| Crystal | Symmetry | Case | Theory | Remark | Result |
|---|---|---|---|---|---|
| clean (001) surface of InAs in the β2(2×4) structure | - | reaction AsH2C(CH3)3(g) → AsHC(CH3)3* + H* (dissociative adsorption) at the two atoms of one dimer (bare As and bare As), top-dimer site, 2.96 nm² simulation cell | transition-state theory on r²SCAN+rVV10 | this method missed its lab check on barriers; the adsorbed state is at another site | log10 of the rate constant in s⁻¹ from the adsorbed state at 400 °C 2.5; log10 of the rate constant in s⁻¹ from the adsorbed state at 550 °C 4.4; log10 of the rate constant in s⁻¹ from the adsorbed state at 700 °C 5.7 |
| C<sub>2</sub>H<sub>5</sub>-precovered (5.0 nm⁻²), Al-terminated Al<sub>3</sub>Ta(110) with adsorbed TaBr<sub>5</sub> | - | 1.4 nm² of surface per periodic cell | optB88-vdW//rev-vdW-DF2 | the same calculation in rev-vdW-DF2 missed its lab check on clean surfaces; it binds differently on the clean surface | weakening of adsorption relative to the clean surface (positive if weaker) 1.64 eV |
| gaseous Ir(EtCp)(CO) | - | name: carbonyl(ethylcyclopentadienyl)iridium | binary-encounter-Bethe (BEB) theory on G0W0 levels//ωB97X-D3(BJ) | not checked against measurements; a ground state's spin is unsure | total EI cross section (8 eV) 0.238 Å²; total EI cross section (10 eV) 1.33 Å²; total EI cross section (12 eV) 2.96 Å²; total EI cross section (15 eV) 5.88 Å²; total EI cross section (20 eV) 11.8 Å²; total EI cross section (30 eV) 20.2 Å² |
| monoclinic Ga2O3 | - | substitutional Tc impurity at the Ga site, charge +2, spin 1, on the Ga site with 6 O at a mean 2.00 Å, about C1 symmetry, nucleus: Ga with 6 O at 1.91 to 2.16 Å, 3.13 Å from the atom with the most spin | hybrid DFT (HSE06) | the isotropic part lacks core polarization | smallest-magnitude principal value of the ⁶⁹Ga hyperfine tensor 42.0 MHz; intermediate-magnitude principal value of the ⁶⁹Ga hyperfine tensor 42.2 MHz; largest-magnitude principal value of the ⁶⁹Ga hyperfine tensor 48.4 MHz |
| amorphous gallium-zinc oxide (2:1 Ga:Zn) | - | O atom (bonded to 3 Ga; 2.45 Å from the defect) at an O vacancy holding one H (charge -1; as H on metal; the missing O was bonded to 2 Ga and 2 Zn; nearest metals Ga at 1.6 Å, Ga at 2.1 Å, Zn at 2.4 Å, Zn at 3.3 Å and Zn at 3.4 Å) | LAK on r²SCAN geometries | such values missed their lab check; a learned potential made the glass; metals trap two of the electrons; includes a lasting rearrangement of the glass | C_Q (e²qQ/h) of ¹⁷O 4.70 MHz |
| α-cristobalite SiO<sub>2</sub>(101) surface with 4.9 single silanol groups per nm² | - | band of the skeletal bend at CH bonded to two C and Hf (mixed with the bend of CH bonded to two C and Hf; skeletal bend at Hf bonded to six C and two O; the highest in wavenumber of 3 such; one mode per cell) at the reacting site after the step O-H* + Hf(MeCp)2Me(OMe) → O-Hf(MeCp)Me(OMe)* + MeCpH, cell covering 1.6 square nanometres | r²SCAN+rVV10 | not checked against measurements; the product may have lower forms | infrared intensity per cell for polarization perpendicular to the surface 0.6 km/mol |
| bare α-Al2O3(0001) | - | C atom (bonded to H, C and 2 Co, and to Al of the surface) of intact adsorbed dicobalt hexacarbonyl tert-butylacetylene, coverage 0.73 per nm² | r²SCAN on r²SCAN+rVV10 geometries | a bond of the surface opens | ground-state Bader charge of C -0.69 e; Bader charge on C in the core-hole state, including the charge of the hole -1.44 e; ΔN<sub>Bader</sub> of the adsorbate (core-hole state minus ground state, overestimates charge transfer) 0.17 |
| *Al(CH<sub>3</sub>)Cl<sub>2</sub> → *Al(CH<sub>3</sub>)Cl + *Cl on the Al/Ru-terminated RuAl(110) facet | - | - | r²SCAN+rVV10//rev-vdW-DF2 | the same calculation in rev-vdW-DF2 missed its lab check; the slab's lower magnetic state isn't used | transition-state energy relative to the adsorbed reactant 0.07 eV; apparent activation barrier, referenced to the gas-phase reactant -2.34 eV |
| cell of 16 SrO formula units in the NaCl structure with 1 Ba substituting for Sr | - | stress-free, space group Im-3m | r²SCAN+rVV10 | not checked against measurements | average bond length d<sub>av</sub> of Sr 2.578 Å; smallest nearest-neighbor distance around Sr 2.507 Å; ECN of Sr 6; max. Sr displacement from ideal site 0.02 Å; average bond length d<sub>av</sub> of Ba 2.661 Å; smallest nearest-neighbor distance around Ba 2.661 Å |
| reaction Ti(CH3CH(CH3)O)2* + H* → Ti(CH3CH(CH3)O)* + CH3CH(CH3)OH* on Si/Ti-terminated C54-TiSi2(131) (axes a < b < c) | - | - | harmonic transition-state theory on optB88-vdW//rev-vdW-DF2 | the same calculation in rev-vdW-DF2 missed its lab check on barriers; no saddle was found on the path | log₁₀(k<sub>1</sub>/s⁻¹), forward step, per site with θ = 1 for each adsorbed reactant, T = 200 °C -11.0; log₁₀(k<sub>1</sub>/s⁻¹), forward step, per site with θ = 1 for each adsorbed reactant, T = 300 °C -6.6; log₁₀(k<sub>1</sub>/s⁻¹), forward step, per site with θ = 1 for each adsorbed reactant, T = 400 °C -3.5; log₁₀(k_−1/s⁻¹), reverse step, per site with θ = 1 for each reacting adsorbate, T = 300 °C 9.4 |
| amorphous In-Zn oxide (In:Zn = 1:2) | - | O atom (bonded to 2 In and 1 Zn; 2.85 Å from the defect) at an O vacancy (charge 0; the missing O was bonded to 3 In and 2 Zn; nearest metals Zn at 1.6 Å, In at 1.9 Å, In at 2.4 Å, Zn at 2.4 Å and In at 2.7 Å) | HSE06 on r²SCAN geometries | such values missed their lab check; a learned potential made the glass; includes a lasting rearrangement of the glass | C_Q (e²qQ/h) of ¹⁷O -3.60 MHz |
| Zn2SnO4 (P4122) with Ga on 3.12% of the Zn sites (7.7×10²⁰ cm⁻³) | - | periodic array of neutral dopants, site beside 6 O, at the undoped r2SCAN lattice, site symmetry 2, no spin-orbit coupling | DFT (r2SCAN) | not checked against measurements; another form is close in energy, and other methods may prefer it | doping-induced valence band edge shift (aligned at the host cores) -0.022 eV; unfolded weight at the valence band edge E<sub>v</sub> 92 %; Ga share of the VB edge 0.0 %; energy shift of the bottom of the conduction band on doping, with the cores of the host atoms lined up -0.071 eV; CBM spectral weight 99 %; CBM weight on Ga 1.4 % |
| amorphous indium-gallium oxide (1:2 In:Ga) | - | O atom (neighbours Ga at 1.95 Å (which has 5 O), In at 2.10 Å (6 O), In at 2.11 Å (6 O); 3.62 Å from the defect) at an O vacancy (charge 0; the missing O was bonded to 2 In and 1 Ga; nearest metals Ga at 1.6 Å, In at 1.9 Å, In at 2.4 Å, Ga at 3.0 Å and Ga at 3.4 Å), spectral broadening 1 eV, measured ZnO peak used as the energy calibration standard | LAK with a full core hole on r²SCAN geometries | not checked against measurements; a learned potential made the glass | X-ray absorption cross-section σ at O K-edge peak 1 of 4 0.93 Mb; O K-edge XAS intensity at the top of peak 2 of 4 (as a cross section) 0.90 Mb; oxygen K-edge X-ray absorption cross section at peak 3 of 4 0.63 Mb; absolute height of the 4th of 4 oxygen K-edge XAS peaks 0.34 Mb |
| aqueous-phase scission of the silicon–germanium bond in Si(GeH<sub>3</sub>)(SiH<sub>3</sub>)(OH)-GeH<sub>3</sub> (a molecular model for SiGe) by HF | - | associative attack at 1 molar etchant, with 3 more water molecules included explicitly | r²SCAN-D4/SMD//B3LYP-D4 | this method missed its lab check; ωB97M-V's barriers for Ge and SiGe are far above those from measured etch rates | activation free energy at 25 °C (largest rise from the reactants or any earlier minimum) 72.6 kJ mol⁻¹; log10 of the Eyring rate constant per bond (s⁻¹) at 25 °C and 1 M etchant 0.1 |
| rutile SnO2 | P42/mnm | interstitial Be, in the lowest form on its migration path | DFT-PBEsol | not checked against measurements | lowest eigenvalue of the elastic dipole tensor in charge state +2, with the Fermi level at the VBM (positive for lattice expansion) 3.9 eV; second-largest principal value of the elastic dipole tensor P<sub>ij</sub> at q = +2 with the Fermi level at the valence band edge (positive sign for expansion) 3.9 eV; P<sub>1</sub> in the +2 charge state for E<sub>F</sub> = E<sub>v</sub> (elastic dipole principal values ordered P<sub>1</sub> ≥ P<sub>2</sub> ≥ P<sub>3</sub>, positive for dilatation of the crystal) 4.1 eV |
| (0001) surface of β-Si<sub>3</sub>N<sub>4</sub> covered with NH<sub>2</sub> (6.0 nm⁻²) and NH (6.0 nm⁻²) | - | reaction N-SiBr3* + NH3 → N-SiBr2(NH2)* + HBr (co-reactant's ligand exchange; following N-H* + SiBr4 → N-SiBr3* + HBr; the grafted Si is bonded to one NH of the surface), calculated in a cell of 1.50 square nanometers | HSE06-D3(BJ)//r²SCAN+rVV10 with a ωB97M-V cluster correction | not checked against measurements | reactant adsorption energy (negative if bound) -0.37 eV; ΔE<sub>rxn</sub> (separated reactants → separated products) 0.27 eV; ΔE (separated reactants → adsorbed products, before desorption) -0.07 eV; E<sub>des</sub> of the gas-phase product 0.34 eV |
| hydrogen-passivated Si(111) surface with one H per outermost Si atom | - | O atom (in C2H2F3O2; bonded to H and C) of reacted CF3COOH (turned into C2H2F3O2 (with H from the slab, on Si)), coverage 0.87 × 10¹⁴ cm⁻² | HSE06 ΔSCF on r²SCAN+rVV10 geometries | other products may be lower | BE(O 1s) relative to E<sub>vac</sub> of the surface prior to adsorption (single-line experimental calibration) 538.23 eV |
| AlSb (F-43m) with Si on 3.12% of the Al sites (5.4×10²⁰ cm⁻³) | - | periodic array of neutral dopants, at the undoped r2SCAN+rVV10 lattice, no spin-orbit coupling | LAK on r²SCAN geometries | not checked against measurements; its carriers are neither clearly free nor bound | total magnetic moment per dopant 0.38 μ_B; local spin moment m_Si 0.05 μ_B; spin moment on the atoms adjacent to Si 0.10 μ_B |
| shorted capacitor of polar (Pca21) Hf0.5Zr0.5O2 (001) on Ti-ended TiN(111) and under Au(111) | - | 8 cation planes thick, ordered alloy, rock-salt TiN and fcc Au strained to fit the film, abrupt single-domain model, polarization counted from cubic fluorite | RPBE on r²SCAN+rVV10 geometries | not checked against measurements; an electrode reconstructed | ΔΦ<sub>Bn</sub> (mean of top and bottom interfaces, up minus down polarization) 0.93 eV; up-polarity energy with respect to down polarity -1.01 J/m² |
| Sn on Zn's site with added H near the interface of amorphous Al2O3 on ZnO(11-20) | - | d<sub>int</sub> = 2.3 Å (in ZnO, from interface #1) | HISS | one site in one model; a metastable level in HSE06; the same calculation in HSE06 missed its lab check | E<sub>t</sub> − E<sub>v</sub> (+2/+1), ZnO 2.17 eV |
| gaseous AlF3(py) | - | name: trifluoro(pyridine)aluminium | binary-encounter-Bethe (BEB) theory on Hartree-Fock orbitals with an ωB97M-V threshold | this method missed its lab check | peak electron-impact total ionization cross section (TICS) 15.1 Å² |
| a-InGaZnO (In:Ga:Zn = 1:2:1) | - | In atom (bonded to 5 O and 1 H; to 5 O without the defect; 1.95 Å from the defect) at an O vacancy holding one H (charge -1; as H on metal; the missing O was bonded to 1 In and 2 Ga; nearest metals Ga at 1.9 Å, In at 2.0 Å, Ga at 2.5 Å, Zn at 2.7 Å and In at 3.1 Å) | DFT (r2SCAN) | such values missed their lab check, which had only other elements; a learned potential made the glass; metals trap two of the electrons, and in HSE06 such forms are almost never as stable as charge +1; includes a lasting rearrangement of the glass | ¹¹⁵In quadrupole coupling C_Q (eQV_zz/h) -243 MHz; quadrupolar asymmetry parameter η<sub>Q</sub> 0.68 |
| the aqueous cleavage of the Si-O bond of Si(OSiH3)(OH)2-OSiH3 (a cluster model of SiO2) by H3PO4 | - | no further explicit waters, etchant at 1 mol/L, associative path | ωB97M-V/SMD//B3LYP-D4 | this method missed its lab check | gas-phase electronic contribution to ΔG‡ at 25 °C -19.4 kJ mol⁻¹; continuum solvation contribution to the Gibbs energy of activation at 25 °C 33.6 kJ mol⁻¹; ZPE contribution to ΔG‡ at 25 °C 5.3 kJ mol⁻¹; thermal enthalpy contribution to ΔG‡ at 25 °C -4.4 kJ mol⁻¹; entropy term (-TΔS) of the free energy barrier at 25 °C 63.3 kJ mol⁻¹ |
| Si-O scission by HF<sub>2</sub>⁻(aq) in Si(OH)<sub>3</sub>-OSi(CH<sub>3</sub>)<sub>3</sub> (silylated oxide/low-k cluster model) | - | associative attack at 1 molar etchant, with 3 more water molecules included explicitly | ωB97M-V/SMD//B3LYP-D4 | this method missed its lab check | gas-phase electronic contribution to ΔG‡ at 25 °C -20.2 kJ mol⁻¹; continuum solvation contribution to the Gibbs energy of activation at 25 °C 39.6 kJ mol⁻¹; ZPE contribution to ΔG‡ at 25 °C 11.2 kJ mol⁻¹; thermal enthalpy contribution to ΔG‡ at 25 °C 2.1 kJ mol⁻¹; entropy term (-TΔS) of the free energy barrier at 25 °C 50.8 kJ mol⁻¹ |
| AlN | - | complex formed by Al-site Ti and Al-site Y (TiAl–YAl), charge 0, spin 1/2, about Cs symmetry, nucleus: Ti with 4 N at 1.96 to 2.05 Å, part of the defect and with the most spin | r²SCAN on HSE06 geometries | not checked against measurements | nuclear quadrupole coupling constant C<sub>Q</sub> of ⁴⁷Ti -23.9 MHz |
| single Cl adatom on the W(100) surface | - | - | RPBE | not checked against measurements | E<sub>ads</sub> (vs. isolated atom, negative = bound) -4.221 eV |
| clean (100)-oriented palladium surface | - | recoil ejection of Pd from the surface, outward normal recoil of the highest atom, an Pd with 8 Pd-Pd surface bonds, cell area 1.21 nm², 0 K | DFT (r2SCAN) | - | mean length of the Pd-Pd bonds anchoring it to the surface, before the kick 2.75 Å; Bader partial charge on the recoil palladium atom before it is kicked -0.03 e; pre-recoil average Bader net charge of the palladium atoms bonded to it 0.00 e |
| cubic diamond (C) | - | Sr substitutional (SrC), net charge: +1, unpaired electrons: 3, free-carrier scattering omitted | PBEsol (partly with r²SCAN force constants) + T-matrix and Boltzmann transport | the same calculation in r2SCAN missed its lab check on dopants that give free carriers; leaves out scattering by the defect's spin or reorientation; from a small supercell, whose images affect the defect strongly | κ<sub>L</sub> at 300 K with 1 × 10¹⁷ defects/cm³ 2280 W/m·K; phonon thermal conductivity at 300 K and a defect density of 1 × 10¹⁸ cm⁻³ 2090 W/m·K; κ<sub>L</sub> at 300 K with 1 × 10¹⁹ defects/cm³ 1350 W/m·K; lattice thermal conductivity at 300 K for a defect concentration of 1 × 10²⁰ cm⁻³ 401 W/m·K |
| subsurface interstitial O under the Si-terminated PtSi(011) surface | - | axes b < a < c, 1.3 O atoms/nm², most stable site up to 2.37 Å deep | RPBE on rescaled rev-vdW-DF2 geometries | the same calculation in rev-vdW-DF2 missed its lab check on pure metals; metastable, as a structure with a displaced host atom lies lower | absorption energy (O referenced to gas-phase H<sub>2</sub>O − H<sub>2</sub>, negative = exothermic) 1.56 eV |
| europium-doped tetragonal HfO<sub>2</sub> (space group P42/nmc) with Eu on 18.8% of its cation sites and compensating vacancies on 4.69% of its O sites | - | fully relaxed, single Hf<sub>26</sub>Eu<sub>6</sub>O<sub>61</sub> SQS | r²SCAN+rVV10 | not checked against measurements; the tetragonal cell is distorted, and is tetragonal only on average; the atoms moved further after the cell was relaxed, which leaves some stress; nearer to cubic than to tetragonal | arithmetic mean of the Voigt and Reuss bulk moduli 209 GPa; modulus of rigidity (Hill average) 88 GPa |
| amorphous In-Zn oxide (In:Zn = 5:1) | - | O atom (bonded to 4 In at 2.14 to 2.22 Å) (the higher in coupling of 2 such), defect-free, quenched sample 3 | HSE06 on r²SCAN geometries | such values missed their lab check; a learned potential made the glass | C_Q (e²qQ/h) of ¹⁷O 1.97 MHz |
| GaP | - | Ga-site Nb (NbGa), charge +2, atom: P with 1 Nb at 2.39 Å and 3 Ga at 2.43 Å, 2.4 Å from the defect | HSE06 ΔSCF on r²SCAN geometries | such values missed their lab check, which had only other elements; one k-point can split like atoms by about 0.3 eV | P 2p BE shift vs. pristine crystal 0.69 eV |